Calculated properties

compound, space group, case, method, remark, quadrupole coupling eQVzz/h of ⁷³Ge [MHz]
rutile GeO2, P42/mnm, "Cr on Ge's site, charge +1, spin 1/2, about D2h symmetry, nucleus: Ge with 6 O at 1.87 to 1.96 Å, 3.46 Å from the atom with the most spin, mean of 4 alike", r²SCAN on HSE06 geometries, "the sign means little, as η is near 1", -19.0